Calculated properties

[transition-state theory on r²SCAN+rVV10] individual aluminum atom adsorbed on the (100) surface of copper under an equibiaxial compressive strain of 3% (remark: not checked against measurements; the prefactor is assumed, and may be tenfold off): rate per path of the adatom exchange mechanism with a surface-layer atom at 25 °C = 0.017 s⁻¹, rate per path of the adatom exchange mechanism with a surface-layer atom at 100 °C = 14 s⁻¹, rate per path of the adatom exchange mechanism with a surface-layer atom at 250 °C = 31000 s⁻¹, rate per path of the adatom exchange mechanism with a surface-layer atom at 400 °C = 2.2e+06 s⁻¹